According to r2SCAN, the monoclinic Sr₂InRuO₆(112̄) surface (space group P2₁/c, monoclinic) has a surface energy σ of 1.45 J/m^2.

According to r2SCAN, the triclinic Ni₇PdSi₈(1̄11) surface (space group P1̄, triclinic) (no spin) has a surface energy σ of 1.65 J/m^2.

According to r2SCAN, the tetragonal ordered ZnSe₀.₅S₀.₅(102) surface (space group I4̄2d, tetragonal) has a surface energy σ of 0.48 J/m^2.

At the r2SCAN+rVV10 level, the (40-1) surface of Cs3Hg4 (space group C2/m) shows a surface energy σ of 0.24 J/m^2.

At the r2SCAN level, the monoclinic Ta₁₁Al₄(201) surface (space group P2/m, monoclinic) shows a surface energy σ of 2.61 J/m^2.

According to r2SCAN, the tetragonal NiRh₃Zn₄(110) surface (space group P4/mmm, tetragonal) (no spin) has a surface energy σ of 1.86 J/m^2.

According to r2SCAN, the tetragonal Fe₃Co₄Al(001) surface (space group P4/mmm, tetragonal) has a surface energy σ of 2.78 J/m^2.

At the r2SCAN level, the triclinic Ti₇Re(CO₃)₁₆(011̄) surface (space group P1̄, triclinic) shows a surface energy σ of 0.80 J/m^2.

According to r2SCAN, the triclinic Ba₈Sr₇Rh(O₂)₁₆(111̄) surface (space group P1, triclinic) has a surface energy σ of 0.38 J/m^2.

At the r2SCAN level, the monoclinic FeGaO₄(102̄) surface (space group P2₁/c, monoclinic) shows a surface energy σ of 1.24 J/m^2.

At the r2SCAN level, the orthorhombic Ca₂Pt₄Zn₃(101) surface (space group Cmce, orthorhombic) shows a surface energy σ of 1.28 J/m^2.

According to r2SCAN, the orthorhombic MnFe₂Sn₃(001) surface (space group Cmmm, orthorhombic) has a surface energy σ of 1.01 J/m^2.

At the r2SCAN level, the (10-10) surface of Ti2Mn3Si (space group P63/mmc) shows a surface energy σ of 2.34 J/m^2.

According to r2SCAN+rVV10, the (100) surface of In4SbTe3 (space group I4/mmm) has a surface energy σ of 0.40 J/m^2.

According to r2SCAN, the monoclinic Nb₄Ru(310) surface (space group C2/m, monoclinic) has a surface energy σ of 2.59 J/m^2.

At the r2SCAN level, the triclinic Lu₇Y₈CuO₁₆(O₂)₈(032̄) surface (space group P1, triclinic) shows a surface energy σ of 1.00 J/m^2.

According to r2SCAN, the tetragonal SrMg₂V₂O₈(112) surface (space group I4₁cd, tetragonal) (remark: perhaps lowered by a distortion) has a surface energy σ of 0.99 J/m^2.

At the r2SCAN level, the triclinic PbMg₇Sb₈F₄₀(010) surface (space group P1, triclinic) shows a surface energy σ of 0.26 J/m^2.

At the r2SCAN level, the (10-10) surface of CuRu2O6 (space group P321) shows a surface energy σ of 1.10 J/m^2.

At the r2SCAN level, the triclinic Sr₈Zr₇RuO₂₄(201̄) surface (space group P1̄, triclinic) shows a surface energy σ of 1.26 J/m^2.

At the r2SCAN level, the monoclinic Li₂C₂O₄(102̄) surface (space group P2₁/c, monoclinic) shows a surface energy σ of 0.42 J/m^2.

At the r2SCAN level, the monoclinic Ag₂CdGeTe₂Se₂(130) surface (space group C2, monoclinic) (remark: perhaps lowered by a distortion) shows a surface energy σ of 0.31 J/m^2.

At the r2SCAN level, the cubic La₂Pd₂O₇(111) surface (space group Fd3̄m, cubic) (remark: may be polar) shows a surface energy σ of 1.18 J/m^2.

According to r2SCAN, the tetragonal ordered W₀.₄Mo₀.₆(110) surface (space group I4/mmm, tetragonal) has a surface energy σ of 3.22 J/m^2.

At the r2SCAN level, the (130) surface of Hf6Zr3O (space group Cmc21) shows a surface energy σ of 2.00 J/m^2.

At the r2SCAN level, the monoclinic Mg₄Mo₂O₉(112) surface (space group C2/c, monoclinic) shows a surface energy σ of 1.06 J/m^2.

At the r2SCAN level, the tetragonal Th₂ScGa₂(310) surface (space group P4/mbm, tetragonal) shows a surface energy σ of 1.44 J/m^2.

According to r2SCAN, the tetragonal AgCuCdSnSe₄(112) surface (space group I4̄, tetragonal) has a surface energy σ of 0.43 J/m^2.

According to r2SCAN+rVV10, the orthorhombic ThReB₄(131) surface (space group Cmmm, orthorhombic) has a surface energy σ of 2.57 J/m^2.

According to r2SCAN, the orthorhombic Ca₃ZnAl₄O₁₀(001) surface (space group Pca2₁, orthorhombic) has a surface energy σ of 1.44 J/m^2.

At the r2SCAN level, the trigonal Ta₄Nb₂W₃(011̄1) surface (space group P3̄m1, trigonal) shows a surface energy σ of 3.07 J/m^2.

According to r2SCAN+rVV10, the (110) surface of AuPS4 (space group P-1) has a surface energy σ of 0.11 J/m^2.